Computed values

Fe4Ti2O9 (Cc) by DFT-r2SCAN -> B<sub>0</sub> 197 GPa
La<sub>8</sub>Zn<sub>7</sub>C<sub>8</sub>Sb (Cm) by DFT-PBEsol -> B<sub>0</sub> 66 GPa
α-lead tin tetrafluoride by r2SCAN+rVV10 -> B<sub>0</sub> 38 GPa
CsI<sub>4</sub> (P2<sub>1</sub>/c) by r2SCAN+rVV10 -> B<sub>0</sub> 12 GPa